Simulation summary

formula	case	theory	remark	electronic energy change of the reaction, ΔE [eV]	Gibbs free energy of reaction at 200 °C and 1 bar partial pressure of each gas [eV]	Gibbs free energy of reaction at 300 °C and 1 bar partial pressure of each gas [eV]	Gibbs free energy of reaction at 400 °C and 1 bar partial pressure of each gas [eV]
reaction 4 Zn(C2H5)2(g) + RuCl4(g) → Ru(s) + 4 Zn(C2H5)Cl(g) + 4 C2H4(g) + 2 H2(g)	-	RPBE//rev-vdW-DF2	this method missed its lab check, putting depositions too far uphill	-2.53	-6.27	-6.93	-7.58
reaction Rh(Me-amd)(CO)2(g) + 6 N2O(g) → Rh(s) + 4 CO2(g) + 2 HCN(g) + 7/2 H2(g) + 6 N2(g)	Me-amd: N,N'-dimethylacetamidinate	rev-vdW-DF2	this method missed its lab check, putting depositions too far uphill	-11.02	-17.52	-18.65	-19.79